rhombohedral ordered InSe0.5S0.5 in R3m; LDA; hole mass (harmonic mean over directions): 0.116 m_e
monoclinic GaAlB2N4 in Cm; GGA-PBE; hole mass (harmonic mean over directions): 0.691 m_e
SnSi2Ge3 in Imm2; GGA-PBE (remark: doubtful: the gap is so narrow that the bands may be inverted); hole mass (harmonic mean over directions): 0.084 m_e
CaZrO3 in I4/mcm; GGA-PBEsol (remark: doubtful); hole mass (harmonic mean over directions): 0.818 m_e